First-principles data

rhombohedral PbCdSeTe (R3m), Pb_Te^0 center, 28-atom supercell / DFT (PBEsol) (remark: doubtful) / net spin moment of the cell 0.197 μB / largest spin moment on one atom 0.056 μB
orthorhombic HfTiSi2O8 (Cmmm), O_i^0 center, 24-atom supercell / PBE0 / computed widest gap near the Fermi level 4.221 eV / computed gap between filled and empty levels 4.221 eV